{"formula": "cubic Pu3SrRb4O12", "sg": "Im-3m, #229", "xc": "r2SCAN meta-GGA", "size of the spin moment per plutonium atom with spin-orbit interaction included [μB]": 1.79, "total spin magnetic moment with spin-orbit coupling [μB per formula unit]": 5.65}